At the PBE+D3(BJ) level, LuAlO3 (P6_3/mmc) shows a m_e* of 0.37 m₀. At the DFT-PBE level, YGaAl2N4 (P3m1) shows a m_e* of 0.22 m₀. According to DFT-r2SCAN, In4AlGaSe3S3 (Cm) (under 1.5 GPa) has a m_e* of 0.32 m₀. At the PBE+U level, lithium niobate-type MgTiO3 shows a m_e* of 1.76 m₀. According to PBE+D3(BJ), Bi2Ga2Al2S9 (Pbam) has a m_e* of 0.21 m₀. At the DFT-PBE level, YGaO3 (R-3c) shows a m_e* of 0.49 m₀. At the DFT-PBE level, YSc2InN4 (P2/m) (+1% uniaxial strain along [001]) shows a m_e* of 0.29 m₀. According to PBE+D3(BJ), willemite-II Si3N4 ((110) biaxial strain, ε = -4.5%) has a m_e* of 0.57 m₀. Experiment gives Si3N4 (amorphous) an electron mass of 0.5 m_e (film, approximate value). At the DFT-r2SCAN level, LaBaAlTiO6 (F-43m) (at the lattice parameters of LaPbAlTiO6) (remark: doubtful) shows a m_e* of 1.57 m₀. At the mBJ level, ordered InP0.25As0.75 (I-42m) shows a m_e* of 0.05 m₀. At the DFT-r2SCAN level, ordered Al0.75In0.25N (I4/mmm) (uniaxially strained by +2.4% along [001]) shows a m_e* of 0.34 m₀. At the DFT-PBE level, SiO2 (P6222) (+0.8% biaxial strain in the (11-20) plane) shows a m_e* of 0.52 m₀. Measurements on SiO2 (amorphous) find an electron mass of 0.5 m_e (film, tunnelling effective mass, thermally grown thin oxide, Fowler-Nordheim tunnelling).